Computed values

CuGeSiP₃ (space group Cm, no. 8) by r2SCAN meta-GGA → compression modulus 98 GPa
Cu₄Sr₂GeSb₃ (space group P4̄m2, no. 115) by r2SCAN meta-GGA → compression modulus 70 GPa